Computed values

Compound	Symmetry	Case	Theory	Theoretical electronic band gap [eV]	experimental value
monoclinic Ni2AuZn	No. 12	-	vdW-DF-cx	0.00	-
rhombohedral CsKLuInCl6	No. 146	-	LDA	3.35	-
bct Si	No. 139	-	optB88-vdW	0.30	Si (cubic, Fd-3m): band gap = 1.11 eV
MgSn2O3	Pmm2	on the lattice of MgZn2O3	GGA-PBEsol	0.00	-